Calculated properties

formula, space group, system, theory, remark, result
HgZn2STeSe, Cm, -, Stillinger-Weber (force field), -, polycrystalline transverse sound velocity 2.054 km s⁻¹; Debye temperature from elastic constants 234.1 K
In2Si2O7, Fd-3m, "Se_In, sublattice concentration 1/8", r²SCAN, doubtful: the cell isn't fully relaxed, substitution energy 5.7 eV
Zr4NiCu, I422, "Nb_Zr, sublattice concentration 1/16", HSE06, "doubtful: the cells may differ in a second way, such as a distortion that only some of them made, so their differences needn't come from the stated change", substitution energy 0.3 eV
Ce2O2S, P-3m1, -, MS0, -, average DOS within approximately ±0.2 eV of the Fermi level 0.492 states/eV per atom; degree of spin polarisation around EF 99.98 %; largest atomic spin magnetic moment 0.857 μB
(110) TiTa2 surface, I4/mmm, 11.6 Å thin film, HSE06, -, work function φ 4.8 eV
TiIrAu, C2/m, "Ni_Ir, sublattice concentration 1/12", PET-OMat-S (machine-learned potential), -, substitution energy 0.2 eV
CsRb2Mg12As9, Cmmm, -, SevenNet-0 (machine-learned potential), -, polycrystalline transverse sound velocity 1.840 km s⁻¹; Debye temperature from elastic constants 204.0 K
Ba3Pd7In2, C2/m, -, PBEsol, -, average DOS within approximately ±0.4 eV of the Fermi level 0.435 states/eV per atom
ZrTeSe4, C2/m, "free-standing 2D crystal, 2L", r2SCAN+rVV10, -, EA 4.7 eV
Pd5In2Ge, Pbam, "(100) surface, 5.6 Å film", PET-OMat-S (machine-learned potential), -, specific surface energy 0.9 J/m^2
Fe7Co2Al3, Immm, -, PBEsol+DMFT, -, largest screened d-shell local moment in the paramagnetic phase 2.142 μB; largest unscreened (instantaneous) d-shell local moment 2.499 μB
NiAs-type ScTe, P63/mmc, "(11-20) surface, 10.1 Å film", r2SCAN+SOC, -, average DOS within approximately ±0.2 eV of the Fermi level 0.757 states/eV per atom